DFT results

According to HSE06-D3(BJ)//r2SCAN+rVV10, the reaction GeH2* → Ge* + H2(g) (elimination from an adsorbed fragment; the group's H leaves with one of its own H atoms) bridging the two atoms of one dimer (Ge and Ge) on otherwise clean Si(001)-2×1, with its top layer of Ge (2.36 nm² cell) (remark: not checked against measurements; the surface rearranged as it relaxed) has an energy barrier of 1.09 eV and an E<sub>b</sub>,rev referenced to the adsorbed products of 0.52 eV.

According to HISS + transition-state theory with r2SCAN prefactors, an O vacancy in amorphous Ga-Zn oxide (Ga:Zn = 1:2) (156-atom sample no. 6) (remark: a learned potential made the glass; not checked against measurements) has a log10 diffusion coefficient (cm²/s) of the defect with charge +2 at T = 100 °C of -16.7, a log10 diffusion coefficient (cm²/s) of the defect with charge +2 at T = 200 °C of -13.6, a log10 diffusion coefficient (cm²/s) of the defect with charge +2 at T = 300 °C of -11.5 and a log10 diffusion coefficient (cm²/s) of the defect with charge +2 at T = 400 °C of -10.1.